Simulation summary

gaseous NCl, name: nitrogen monochloride; binary-encounter-Bethe (BEB) theory on G0W0 levels//ωB97X-D3(BJ) (remark: not checked against measurements); electron collisional ionisation rate coefficient in a Maxwellian plasma with kT_e = 2 eV: 6.1e-17 m³/s; electron collisional ionisation rate coefficient in a Maxwellian plasma with kT_e = 3 eV: 6.3e-16 m³/s; electron collisional ionisation rate coefficient in a Maxwellian plasma with kT_e = 5 eV: 5e-15 m³/s; electron collisional ionisation rate coefficient in a Maxwellian plasma with kT_e = 10 eV: 3e-14 m³/s